Calculated properties

LaPt2Si2 [P4/nmm]
functional: PBE
calculated energy band gap: 0.00 eV
expt.: band gap 0 eV (CaBe2Ge2 type, a metal, no gap)